First-principles data

As4Hf2Pd4Ti (space group Pm, #6) by HSE => theoretical band gap 0.0 eV
CsVP2S7 (space group C2) by r2SCAN shifted to the HSE06 gap => theoretical optical absorption onset relative to Eg 0.05 eV, energy at which direct absorption first reaches 10 per micrometre 3.59 eV, direct contribution to the absorption coefficient at 589 nm 0.00 per μm, maximum theoretical PV efficiency for a 0.5-micrometer-thick absorber (direct absorption only) 6.1 %